DFT results

r²SCAN+rVV10 gives the (110) facet of antifluorite K2PtCl6 (2 Cl termination above K2PtCl2) a γ_surf of 0.23 J m⁻². r²SCAN predicts that the (010) facet of orthorhombic SrTa2O6 (Pnma, #62) (half a plane of SrO2 termination above O) has a γ_surf of 1.17 J m⁻².